[rev-vdW-DF2] C substituting for one Zr atom at a depth of 4.3 Å in Si-terminated ZrSi2(021), axes c < a < b, C relaxes off the site: vertical position of C above the clean surface's outermost atoms = -2.90 Å, C displacement from the ideal lattice site = 1.77 Å, nearest-neighbor C–Si distance = 1.85 Å, nearest-neighbor C–Zr distance = 2.20 Å, QTAIM charge of C = -2.30 e, maximum host-atom displacement = 0.34 Å
[rev-vdW-DF2] C substituting for one Mo atom at a depth of 2.4 Å in Si-terminated Mo3Si(110) (remark: a host atom moved far off its site): vertical position of C above the clean surface's outermost atoms = -2.91 Å, C displacement from the ideal lattice site = 0.78 Å, nearest-neighbor C–Si distance = 2.03 Å, nearest-neighbor C–Mo distance = 2.25 Å, QTAIM charge of C = -1.63 e, maximum host-atom displacement = 1.31 Å
[rev-vdW-DF2] subsurface interstitial C under the Si-terminated TaSi2(10-12) surface, 1.0 C atoms/nm², most stable site 2.15 to 4.3 Å deep: vertical position of C above the clean surface's outermost atoms = -5.03 Å, nearest-neighbor C–Si distance = 1.79 Å, nearest-neighbor C–Ta distance = 2.02 Å, QTAIM charge of C = -2.21 e
[rev-vdW-DF2] saddle-point configuration for an inward C hop at the Rh(110) surface, 1.6 C atoms/nm², between its most stable site on the surface and that up to 2.15 Å deep: vertical position of C above the clean surface's outermost atoms = 0.25 Å, nearest-neighbor C–Rh distance = 1.81 Å, QTAIM charge of C = -0.34 e
[rev-vdW-DF2] activated complex for carbon diffusion into the (110) face of CoAl terminated by aluminum and cobalt, 1.5 C atoms/nm², between its most stable site on the surface and that up to 2.15 Å deep: vertical position of C above the clean surface's outermost atoms = -0.44 Å, nearest-neighbor C–Co distance = 1.76 Å, nearest-neighbor C–Al distance = 1.98 Å, QTAIM charge of C = -1.59 e
[rev-vdW-DF2] transition state for diffusion of C into the Si-terminated C54-TiSi2(111) surface, axes a < b < c, 1.5 C atoms/nm², between its most stable site up to 2.15 Å deep and that 2.15 to 4.3 Å deep (remark: the clean surface is partly reconstructed): vertical position of C above the clean surface's outermost atoms = -2.54 Å, nearest-neighbor C–Si distance = 1.82 Å, nearest-neighbor C–Ti distance = 1.93 Å, QTAIM charge of C = -1.69 e
[rev-vdW-DF2] C_Si in NiSi(010) (Ni/Si-terminated, site depth 3.3 Å), axes b < a < c: vertical position of C above the clean surface's outermost atoms = -3.38 Å, C displacement from the ideal lattice site = 0.19 Å, nearest-neighbor C–Ni distance = 1.97 Å, QTAIM charge of C = -0.69 e, maximum host-atom displacement = 0.48 Å
[rev-vdW-DF2] transition-state structure for C diffusing into IrSi(011) (Si termination), axes b < a < c, 1.3 C atoms/nm², between its most stable site on the surface and that up to 2.15 Å deep: vertical position of C above the clean surface's outermost atoms = -1.65 Å, nearest-neighbor C–Ir distance = 1.92 Å, nearest-neighbor C–Si distance = 2.04 Å, QTAIM charge of C = -0.93 e
[rev-vdW-DF2] the transition state for diffusion of C into the Al/Rh-terminated RhAl(110) surface, 1.3 C atoms/nm², between its most stable site up to 2.15 Å deep and that 2.15 to 4.3 Å deep: vertical position of C above the clean surface's outermost atoms = -3.13 Å, nearest-neighbor C–Rh distance = 1.92 Å, nearest-neighbor C–Al distance = 1.96 Å, QTAIM charge of C = -1.56 e
[rev-vdW-DF2] subsurface interstitial C under the Al/Sc-terminated Al3Sc(111) surface, 1.1 C atoms/nm², most stable site up to 2.15 Å deep: vertical position of C above the clean surface's outermost atoms = -1.30 Å, nearest-neighbor C–Al distance = 2.06 Å, nearest-neighbor C–Sc distance = 2.13 Å, QTAIM charge of C = -2.94 e
[rev-vdW-DF2] C_Ti in Ti5Si3(0001) (Si/Ti-terminated, site depth 1.1 Å), C relaxes off the site: vertical position of C above the clean surface's outermost atoms = -1.41 Å, C displacement from the ideal lattice site = 1.19 Å, nearest-neighbor C–Si distance = 1.97 Å, nearest-neighbor C–Ti distance = 2.15 Å, QTAIM charge of C = -2.23 e, maximum host-atom displacement = 0.80 Å
[rev-vdW-DF2] substitutional C atom in the top layer of Pd(100), C relaxes off the site: vertical position of C above the clean surface's outermost atoms = 0.07 Å, C displacement from the ideal lattice site = 2.17 Å, nearest-neighbor C–Pd distance = 1.91 Å, QTAIM charge of C = -0.24 e, maximum host-atom displacement = 0.22 Å